## FeCoPtNi (space group R3m), (11-20) surface, film 3.9 angstroms in thickness
HSE06 results
remark: doubtful: it includes the strain energy of another functional's geometry
surface energy: 1.8 J/m²

## Ta5GaB2 (space group Fmmm), neutral gallium-on-tantalum antisite defect (GaTa) (3-fold site), 32-atom host supercell
r²SCAN results
mean outward shift of the defect site's first shell of neighbours: 0.058 Å
largest shift of a host atom: 0.155 Å

## LaPtBN (space group P4/nmm), (100) surface, film 5.7 angstroms in thickness
r2SCAN+SOC results
work function: 3.0 eV

## TiSn3S6Se2 (space group R-3m), neutral interstitial lithium (Li_i), relative to the pure elements, supercell of 24 atoms
LAK results
formation energy: -2.3 eV

## Ge3Si5 (space group I-42m)
r²SCAN results
lattice constant a: 5.517 Å
lattice constant c: 11.03 Å
density: 3.543 g/cm³
mean distance to the nearest neighbour: 2.374 Å
mean distance from Si to its 4 nearest neighbours: 2.383 Å

## ScInGa2N4 (space group C2/m), (010) surface, film 7.8 angstroms in thickness
PBEsol results
surface energy: 2.0 J/m²

## Ti4Ni7AgAl4 (space group P-43m)
PBEsol results
remark: doubtful
energy of mixing from TiAg2Al and TiNi2Al in the Fm-3m structure: 30.10 meV/atom

## MgNbZn2 (space group P4/mmm), (110) surface, film 8.3 angstroms in thickness
LDA results
remark: doubtful: it includes the strain energy of another functional's geometry
surface energy: 1.5 J/m²

## ZrPd2O6 (space group P-31m), (11-20) surface, film 7.6 angstroms in thickness
r²SCAN results
theoretical smallest direct gap: 0.300 eV

## CrPtPd6 (space group P4/mmm)
r²SCAN results
lattice constant a: 5.506 Å
lattice constant c: 3.926 Å

## Au2Ag12In5 (space group C2/m), (010) surface, film 7.7 angstroms in thickness
PBEsol results
mean distance to the nearest neighbour: 2.773 Å
distance between the film's outermost nuclei: 6.696 Å
shortest distance between two atoms: 2.739 Å

## La8Ge3Se5 (space group R-3m), S substituting for Se (site 1 of 3), 1 in 10
r²SCAN results
lattice constant a: 8.755 Å
lattice constant c: 21.36 Å
mean distance from the doped site to its 6 nearest neighbours: 3.042 Å
change in volume per atom: -0.588 %